Simulation summary

## Ag2Cu3Cl4Br [R3m, no. 160]
PET-OMat-S (machine-learned potential) results
elastic constant C44: 7.85 GPa

## (100)-oriented WMoSi4 surface [C2/m, no. 12], film 15.6 angstroms in thickness
GGA-PBE results
density of states within about 0.2 eV of the Fermi level: 0.293 states/eV per atom